Formula  Case  Theory  N 2p share of the orbital emptied by vertical ionization [%]  H 1s share of the orbital emptied by vertical ionization [%]  Sc 3d share of the orbital emptied by vertical ionization [%]  Root-mean-square radius of the orbital emptied by vertical ionization [Å]
gaseous Sc(NHMe)3  name: tris(methylamido)scandium  ωB97M-V//ωB97X-D3(BJ)  81  11  4  1.7